hexagonal Y3Cu2In3 in P-62m, no. 189 by PBEsol => mass density 6.941 g cm⁻³, average nearest-neighbor distance 2.902 angstrom
tetragonal In8As7Sb in P-4m2, no. 115, biaxially strained by +3.6% in the (001) plane by HSE06 (remark: doubtful: the k-mesh, or the interpolation on it, may be too coarse) => strain energy 18.78 meV per atom, ⟨σ∥⟩ (tension positive) 2.493 GPa
rhombohedral Ta2Fe3Ni in R-3m, no. 166, parallel spin configuration by SOGGA => magnetization M 0.5 μ_B/atom
orthorhombic Ti5TaCo6 in Cmmm, no. 65 by r2SCAN => V/N 14 Å3/atom